Within r2SCAN meta-GGA, Lu$_2$PbSrO$_6$ (P2$_1$) is found to have a magnetic moment of 0.00 μB per atom.

Cd$_2$Pt$_2$U (I4/mmm) was studied in r2SCAN meta-GGA, where its volume equals 19.7 Å³ per atom.